Calculated properties

With r2SCAN+rVV10, we obtain for MoSCl in F-43m a density of 4.76 g/cm³, an energy above competing phases of -40 meV/atom and a cohesive energy of 4.60 eV/atom.
With r2SCAN+rVV10, we obtain for Cs4Te3S3 in P21 a shear modulus of 9 GPa and a Young's modulus of 24 GPa.
Calculations on GeSiAs in R-3m (temperature: 300) with r2SCAN+D4 yield a lattice thermal conductivity along c at 300 K by the Boltzmann equation in r2SCAN of 3.07 W/(m K).
With r2SCAN+U, we obtain for Ir2WO6 in P321 a net magnetic moment of 0.00 μB/atom.
Calculations on Sr2Bi2ZnTi3O12 in P42cm with r2SCAN yield a density of 6.20 g/cm³ and a cohesive energy of 5.57 eV/atom.
With r2SCAN+rVV10, we obtain for TiTe5 in Cmcm a width of the hyperbolic range of photon energy of 0.00 eV, a chroma C* of 2, a lightness L* of 73, a redness a* of -1, a yellowness b* of 2 and a share of sunlight that a flat surface absorbs of 50 %.
With r2SCAN, we obtain for a Sc3CS2(10-1) slab in C2/m a surface energy of 0.87 J/m2.
With r2SCAN, we obtain for TbTeF in P213 an electronic permittivity by r2SCAN of 6.62.
With an independent-particle absorption spectrum (r2SCAN+rVV10, shifted to HSE06's gap), we obtain for Ba4SrSn5O15 in P4/mmm a computed height of the onset of absorption above the band gap of 0.60 eV, a birefringence at 589 nm of 0.000 and a refractive index at 589 nm of 2.03.
With r2SCAN+rVV10, we obtain for Ag2InAlTe4 in I-4 a formation energy of -0.36 eV/atom.
With full matrix elements in PBEsol, on HSE06's bands, we obtain for HgCd2BeTe4 in Pmm2 (carriers: holes) a hole mobility from full matrix elements of 210 cm²/(V s).
Calculations on rutile SnO2 in P42/mnm with Boltzmann equation in r2SCAN yield a share of the lattice thermal conductivity that is tunnelling between modes at 300 K by the Boltzmann equation in r2SCAN of 0.33 %, a ratio of the best direction's lattice thermal conductivity to the worst's at 300 K by the Boltzmann equation in r2SCAN of 1.53, a lattice thermal conductivity in its worst direction at 300 K by the Boltzmann equation in r2SCAN of 39.24 W/(m K), a mean width of the phonons, as a share of their frequency, at 300 K by the Boltzmann equation in r2SCAN of 0.67 % and a mean lattice thermal conductivity at 300 K by the Boltzmann equation in r2SCAN of 46.13 W/(m K). In experiments on it, the thermal conductivity is 30.4 W/(m K) (328 K).
With r2SCAN, we obtain for NiTaN2 in C2/m a bulk modulus of 220 GPa.
Calculations on (SF3)(BF4) in P21/m with BSE on r2SCAN yield a linear dichroism of the S K edge of 2.10 Mb and a depth of the S K edge's first peak under the conduction band by the Bethe-Salpeter equation of 7.7 eV.
Calculations on Ba2SrIr2O9 in Cm with HSE06 yield a volume of 14.7 Å³/atom.
With a fit to the RPA's screening (on r2SCAN's bands), we obtain for AgMgBeAlTe4 in I-4 an inverse range of the screening of 1.16 Å⁻¹.